Relaxed structures from a DFT study of HNMe2 adsorbed on 4H-SiC(000-1), with one H on each top C atom

They can include metastable forms and reference structures, such as a clean host or a free molecule. Learned potentials proposed many of the starting structures, and made any amorphous part.

A slab (C50H31NSi48), relaxed in r2SCAN+rVV10 with the first 36 atoms held:
130
Lattice="10.6518 0 0 -5.3259 9.2248 0 0 0 32" pbc="T T F"
H 0 0 5
H 5.326 0 5
H 2.663 1.537 5
H 7.989 1.537 5
H 0 3.075 5
H 5.326 3.075 5
H -2.663 4.612 5
H 2.663 4.612 5
H 0 6.15 5
H 5.326 6.15 5
H -2.663 7.687 5
H 2.663 7.687 5
Si 0 0 6.491
Si 5.326 0 6.491
Si 2.663 1.537 6.491
Si 7.989 1.537 6.491
Si 0 3.075 6.491
Si 5.326 3.075 6.491
Si -2.663 4.612 6.491
Si 2.663 4.612 6.491
Si 0 6.15 6.491
Si 5.326 6.15 6.491
Si -2.663 7.687 6.491
Si 2.663 7.687 6.491
C 3.551 0 7.114
C 8.877 0 7.114
C 0.888 1.537 7.114
C 6.213 1.537 7.114
C -1.775 3.075 7.114
C 3.551 3.075 7.114
C 0.888 4.612 7.114
C 6.213 4.612 7.114
C -1.775 6.15 7.114
C 3.551 6.15 7.114
C -4.438 7.687 7.114
C 0.888 7.687 7.114
Si 3.551 0 9.005
Si 8.877 0 9.005
Si 0.888 1.537 9.005
Si 6.214 1.537 9.005
Si -1.775 3.075 9.005
Si 3.551 3.075 9.005
Si 0.888 4.612 9.005
Si 6.214 4.612 9.005
Si -1.775 6.15 9.005
Si 3.551 6.15 9.005
Si -4.438 7.687 9.005
Si 0.888 7.687 9.005
C 0 0 9.639
C 5.326 0 9.639
C 2.663 1.537 9.639
C 7.989 1.538 9.64
C 0 3.075 9.639
C 5.326 3.075 9.64
C -2.663 4.612 9.64
C 2.663 4.612 9.64
C 0 6.15 9.639
C 5.326 6.149 9.64
C -2.663 7.687 9.64
C 2.663 7.687 9.639
Si 0 0 11.522
Si 5.326 -0.001 11.522
Si 2.662 1.537 11.522
Si 7.989 1.537 11.523
Si 0.001 3.075 11.522
Si 5.326 3.075 11.523
Si -2.663 4.612 11.524
Si 2.663 4.612 11.523
Si 5.326 6.15 11.523
Si 0.001 6.15 11.522
Si -2.663 7.687 11.523
Si 2.662 7.687 11.522
C -0.886 4.612 12.15
C 1.775 0 12.153
C 7.101 0 12.153
C -0.887 1.538 12.153
C 4.438 1.537 12.151
C 1.775 3.075 12.153
C 7.101 3.075 12.155
C 4.439 4.612 12.155
C -3.551 6.15 12.155
C 1.775 6.15 12.153
C -0.887 7.687 12.153
C 4.438 7.688 12.151
Si 1.775 0 14.044
Si 7.101 -0.001 14.044
Si -0.887 1.537 14.044
Si 4.437 1.536 14.04
Si 1.775 3.075 14.045
Si 7.103 3.073 14.047
Si -0.885 4.612 14.038
Si 4.435 4.612 14.046
Si 1.775 6.15 14.045
Si -3.549 6.152 14.047
Si -0.887 7.687 14.044
Si 4.437 7.689 14.04
C 0 -0.001 14.64
C 5.326 0 14.64
C 2.663 1.538 14.64
C 7.99 1.536 14.642
C -0.001 3.075 14.64
C 5.324 3.073 14.641
C -2.659 4.612 14.636
C 2.662 4.612 14.642
C -0.001 6.149 14.64
C 5.324 6.152 14.641
C -2.662 7.689 14.642
C 2.663 7.687 14.64
H 5.324 0.002 15.741
H 2.666 1.538 15.741
H 7.993 1.534 15.743
H 5.3 3.048 15.741
H -0.002 3.079 15.741
H -2.631 4.612 15.735
H 2.664 4.612 15.744
H -0.002 6.146 15.741
H 5.3 6.177 15.741
H -2.659 7.69 15.743
H 2.666 7.687 15.741
H 5.324 9.223 15.741
H 6.202 4.615 16.893
H 8.178 3.372 17.736
H -2.469 5.853 17.732
H 6.614 2.532 17.875
N 6.431 4.616 17.881
H 6.623 6.699 17.868
C 7.175 3.411 18.199
C 7.18 5.82 18.195
H 7.31 3.343 19.281
H -3.337 5.89 19.277

A slab (C50H31NSi48), relaxed in r2SCAN+rVV10 with the first 36 atoms held:
130
Lattice="10.6518 0 0 -5.3259 9.2248 0 0 0 32" pbc="T T F"
H 0 0 5
H 5.326 0 5
H 2.663 1.537 5
H 7.989 1.537 5
H 0 3.075 5
H 5.326 3.075 5
H -2.663 4.612 5
H 2.663 4.612 5
H 0 6.15 5
H 5.326 6.15 5
H -2.663 7.687 5
H 2.663 7.687 5
Si 0 0 6.491
Si 5.326 0 6.491
Si 2.663 1.537 6.491
Si 7.989 1.537 6.491
Si 0 3.075 6.491
Si 5.326 3.075 6.491
Si -2.663 4.612 6.491
Si 2.663 4.612 6.491
Si 0 6.15 6.491
Si 5.326 6.15 6.491
Si -2.663 7.687 6.491
Si 2.663 7.687 6.491
C 3.551 0 7.114
C 8.877 0 7.114
C 0.888 1.537 7.114
C 6.213 1.537 7.114
C -1.775 3.075 7.114
C 3.551 3.075 7.114
C 0.888 4.612 7.114
C 6.213 4.612 7.114
C -1.775 6.15 7.114
C 3.551 6.15 7.114
C -4.438 7.687 7.114
C 0.888 7.687 7.114
Si 3.551 0 9.005
Si 8.877 0 9.005
Si 0.888 1.537 9.005
Si 6.214 1.537 9.005
Si -1.775 3.075 9.005
Si 3.551 3.075 9.005
Si 0.888 4.612 9.005
Si 6.213 4.612 9.005
Si -1.775 6.15 9.005
Si 3.551 6.15 9.005
Si -4.438 7.687 9.005
Si 0.888 7.687 9.005
C 0 0 9.639
C 5.326 0 9.639
C 2.663 1.537 9.639
C 7.989 1.537 9.639
C 0 3.075 9.639
C 5.326 3.075 9.639
C -2.663 4.612 9.64
C 2.663 4.612 9.639
C 0 6.15 9.639
C 5.326 6.15 9.64
C -2.663 7.687 9.64
C 2.663 7.687 9.639
Si 0 0 11.522
Si 5.326 0 11.523
Si 2.663 1.538 11.523
Si 7.989 1.537 11.523
Si 0 3.074 11.522
Si 5.326 3.074 11.522
Si -2.663 4.612 11.523
Si 2.663 4.612 11.523
Si 0 6.149 11.522
Si 5.325 6.15 11.523
Si -2.663 7.688 11.523
Si 2.663 7.687 11.523
C 1.775 0 12.152
C 7.101 0 12.153
C -0.888 1.537 12.153
C 4.438 1.537 12.153
C 1.775 3.075 12.153
C 7.101 3.074 12.152
C -0.887 4.612 12.152
C 4.438 4.612 12.153
C 1.775 6.15 12.153
C -3.551 6.15 12.155
C -0.888 7.687 12.153
C 4.438 7.687 12.152
Si 1.774 0.001 14.043
Si 7.101 0 14.045
Si -0.888 1.537 14.045
Si 4.438 1.537 14.044
Si 1.775 3.074 14.045
Si 7.101 3.073 14.042
Si -0.887 4.612 14.042
Si 4.437 4.611 14.043
Si -3.551 6.149 14.046
Si 1.775 6.15 14.044
Si -0.886 7.687 14.044
Si 4.437 7.688 14.042
C 0 -0.001 14.641
C 5.326 0 14.641
C 2.663 1.537 14.641
C 7.989 1.537 14.641
C 0 3.075 14.641
C 5.326 3.074 14.639
C -2.662 4.61 14.635
C 2.663 4.612 14.641
C 0 6.149 14.64
C 5.324 6.15 14.641
C -2.663 7.689 14.642
C 2.663 7.687 14.641
H 5.326 0 15.742
H 2.662 1.535 15.742
H 7.988 1.539 15.742
H -0.002 3.076 15.742
H 5.327 3.073 15.74
H -2.653 4.595 15.735
H 2.663 4.612 15.742
H -0.001 6.147 15.741
H 5.297 6.154 15.742
H -2.654 7.712 15.743
H 2.665 7.687 15.742
H -5.325 9.222 15.742
H 7.078 6.163 17.028
H 7.014 3.762 17.678
H -1.486 4.99 17.703
H 5.513 4.683 17.936
N 7.23 5.877 17.988
H -1.521 6.748 17.977
C 6.563 4.61 18.224
C -1.996 5.804 18.248
H 6.603 4.372 19.29
H -1.831 5.639 19.316

A slab (C50H31NSi48), relaxed in r2SCAN+rVV10 with the first 36 atoms held:
130
Lattice="10.6518 0 0 -5.3259 9.2248 0 0 0 32" pbc="T T F"
H 0 0 5
H 5.326 0 5
H 2.663 1.537 5
H 7.989 1.537 5
H 0 3.075 5
H 5.326 3.075 5
H -2.663 4.612 5
H 2.663 4.612 5
H 0 6.15 5
H 5.326 6.15 5
H -2.663 7.687 5
H 2.663 7.687 5
Si 0 0 6.491
Si 5.326 0 6.491
Si 2.663 1.537 6.491
Si 7.989 1.537 6.491
Si 0 3.075 6.491
Si 5.326 3.075 6.491
Si -2.663 4.612 6.491
Si 2.663 4.612 6.491
Si 0 6.15 6.491
Si 5.326 6.15 6.491
Si -2.663 7.687 6.491
Si 2.663 7.687 6.491
C 3.551 0 7.114
C 8.877 0 7.114
C 0.888 1.537 7.114
C 6.213 1.537 7.114
C -1.775 3.075 7.114
C 3.551 3.075 7.114
C 0.888 4.612 7.114
C 6.213 4.612 7.114
C -1.775 6.15 7.114
C 3.551 6.15 7.114
C -4.438 7.687 7.114
C 0.888 7.687 7.114
Si 3.551 0 9.005
Si 8.877 0 9.005
Si 0.888 1.537 9.005
Si 6.214 1.537 9.005
Si -1.775 3.075 9.005
Si 3.551 3.075 9.005
Si 0.888 4.612 9.005
Si 6.214 4.612 9.005
Si -1.775 6.15 9.005
Si 3.551 6.15 9.005
Si -4.438 7.687 9.005
Si 0.888 7.687 9.005
C 0 0 9.639
C 5.326 0 9.639
C 2.663 1.537 9.639
C 7.989 1.537 9.639
C 0 3.075 9.64
C 5.326 3.075 9.64
C -2.663 4.612 9.639
C 2.663 4.612 9.639
C 0 6.149 9.639
C 5.326 6.15 9.64
C -2.663 7.687 9.639
C 2.663 7.687 9.64
Si 0.001 0 11.523
Si 5.326 -0.001 11.522
Si 2.663 1.537 11.523
Si 7.989 1.537 11.523
Si 0 3.075 11.523
Si 5.326 3.074 11.523
Si -2.663 4.612 11.523
Si 2.663 4.612 11.523
Si 5.327 6.15 11.523
Si 0 6.15 11.522
Si -2.662 7.687 11.522
Si 2.663 7.687 11.523
C 1.775 0 12.153
C 7.102 0 12.153
C -0.887 1.537 12.154
C 4.439 1.537 12.153
C 1.775 3.075 12.153
C 7.101 3.075 12.153
C -0.887 4.612 12.153
C 4.439 4.612 12.154
C -3.551 6.149 12.153
C 1.776 6.15 12.153
C -0.887 7.687 12.15
C 4.439 7.687 12.154
Si 7.1 0 14.044
Si -0.887 1.537 14.044
Si 4.439 1.535 14.045
Si 1.776 3.075 14.044
Si 7.102 3.075 14.044
Si -0.887 4.614 14.045
Si 4.439 4.612 14.044
Si 1.774 6.15 14.044
Si -3.549 6.151 14.043
Si -0.887 7.687 14.043
Si 4.438 7.687 14.044
Si -3.549 9.223 14.043
C 0.001 0 14.641
C 5.326 -0.001 14.638
C 2.663 1.538 14.641
C 7.989 1.537 14.641
C 0 3.075 14.641
C 5.326 3.075 14.641
C -2.663 4.612 14.641
C 2.663 4.612 14.641
C 5.327 6.149 14.641
C 0 6.15 14.638
C -2.663 7.687 14.634
C 2.663 7.687 14.641
H 0.001 0 15.743
H 2.663 1.538 15.742
H 7.989 1.537 15.742
H 0.001 3.075 15.743
H 5.327 3.075 15.743
H -2.662 4.612 15.742
H 2.663 4.612 15.742
H 5.327 6.149 15.743
H -0.013 6.176 15.738
H -2.628 7.687 15.733
H 2.661 7.687 15.743
H -0.013 9.198 15.738
H -2.768 6.425 17.709
H -2.76 8.943 17.714
N -1.109 7.678 17.849
H 4.105 0.539 17.969
H -1.234 5.593 17.962
C -1.815 6.473 18.244
H -0.177 7.674 18.245
C -1.807 8.887 18.248
H -2.036 6.418 19.323
H -2.027 8.939 19.327
